Compound & Symmetry & System & Method & Remark & Result \\
\hline
Ag3In & P63/mmc & - & SCAN+rVV10 & - & electronic density of states near the Fermi level (within about 0.2 eV) 0.295 states/eV per atom \\
NbRh$_5$(100) & Cmmm & 3.8 Å slab & DFT (r2SCAN) & - & work function φ 4.78 eV \\
akimotoite (magnesium metasilicate) & - & substitutional Pd on the Si site, 1 in every 14 substituted & DFT (PBEsol) & - & substitution energy E$_{sub}$ 7.39 eV \\
Ca2LaInSeS3 & Pm & - & DFT (r2SCAN) & - & Θ$_D$ (elastic) 276.3 K \\
YHOS(010) & P2$_1$/m & 3.9 Å slab & DFT (r2SCAN) & - & E$_{surf}$ 0.63 J m-2 \\
TaMo$_2$(110) & P4/mmm & 4.5 Å slab & LDA (VWN) & - & electronic density of states near the Fermi level (within about 0.2 eV) 1.224 states/eV per atom \\
Au$_2$In & I4/mcm & - & DFT (r2SCAN) & - & formation energy -0.16 eV atom⁻¹ \\
Cu6ZnO8 & Fm-3m & Mn substituting for Zn, 1 in 4 & N12 & - & electronic density of states near the Fermi level (within about 0.4 eV) 0.453 states/eV per atom; spin polarisation of the electronic states near the Fermi level 2.07 %; max. atomic spin moment m$_s$ 3.396 μ_B \\
delafossite YCuO$_2$ & R-3m & substitutional Ag on the Cu site, 1 in every 7 substituted & hybrid DFT (HSE06) & doubtful: it includes the strain energy of another functional's geometry & substitution energy E$_{sub}$ 0.70 eV \\
HfTiS4 & C2/m & - & r²SCAN+rVV10 & - & cell volume per atom 20.9 Å^3/atom \\
luzonite Cu$_3$AsS$_4$ & - & - & DFT (LDA) & - & electronic density of states near the Fermi level (within about 0.4 eV) 0.240 states/eV per atom \\
SrIr$_2$In$_2$ & I4/mmm & - & r²SCAN+SOC & doubtful: it includes the strain energy of another functional's geometry & formation energy -0.41 eV atom⁻¹ \\
Sr$_2$Zn$_2$In$_3$Ga$_3$ & C2 & - & DFT (PBEsol) & - & formation energy -0.35 eV atom⁻¹ \\
MgCd$_4$Hg$_3$S$_8$ & P3m1 & substitutional Zn on the Hg site (site 3 of 3), 1 in every 9 substituted & r²SCAN+D3(BJ) & - & calculated width of the largest electronic gap close to E$_F$ 0.893 eV; calculated E$_{LUMO}$ − E$_{HOMO}$ 0.893 eV \\
IrCuAl$_2$ & Cmme & substitutional Cd on the Al site (12-fold site), 1 in every 24 substituted & DFT (PBEsol) & doubtful & substitution energy E$_{sub}$ 1.48 eV \\
Ta$_2$Nb$_2$Mn & I4/mmm & neutral Nb vacancy, 25-atom host supercell & DFT (PBEsol) & - & electronic density of states near the Fermi level (within about 0.4 eV) 0.889 states/eV per atom \\
TaAu5 & Amm2 & (010) surface, 5.6 Å film & DFT (LDA) & doubtful: the cells may differ in a second way, such as a distortion that only some of them made, so their differences needn't come from the stated change & work function φ 5.26 eV \\
MoPtNi$_2$ & I-4m2 & - & r²SCAN+rVV10 & - & formation energy -0.17 eV atom⁻¹ \\
Ge$_4$Ga$_4$Bi$_4$SeS$_3$ & P3m1 & - & HSE06+D3 & - & cell volume per atom 27.7 Å^3/atom \\
LiIrBi2O6 & R3 & Te substituting for Bi (site 1 of 2), 1 in 8 & hybrid DFT (HSE06) & doubtful: it relaxed to a cell whose proportions differ from the given one's by over 8% & electronic density of states near the Fermi level (within about 0.4 eV) 0.079 states/eV per atom \\
Co$_2$GaAl & - & (110)-oriented film, thickness ~8 Å, Hf replacing the outermost Al atoms & HSEsol & - & electronic density of states near the Fermi level (within about 0.2 eV) 0.233 states/eV per atom \\
CoCu4Al5 & C2/m & (100) surface, 20.0 Å film & hybrid DFT (HSE06) & - & work function φ 4.05 eV \\
C14 YRu$_2$ & - & - & DFT (r2SCAN) & - & cell volume per atom 17.6 Å^3/atom \\
ZrIn2Al & I4/mmm & Si substituting for Al, 1 in 9 & DFT (PBEsol) & - & substitution energy E$_{sub}$ -0.10 eV \\